Computed values

Calculations on thermal ALD of Cu on Cu(111) from [CuI]3, then CH3CH2OH (doses: 10 Pa for 2 s then 100 Pa for 10 s, with 5 s purges) with a mean-field microkinetic model on r2SCAN+rVV10//rev-vdW-DF2 (worse than guessing on published processes) (remark: this model missed its lab check; growth may be false or begin too cold, as the functionals may put it too far downhill; no growth of Cu) yield a net Cu growth per cycle (100 °C) of 0.00 atoms/nm², a net Cu growth per cycle (200 °C) of 0.00 atoms/nm² and a net Cu growth per cycle (300 °C) of 0.00 atoms/nm².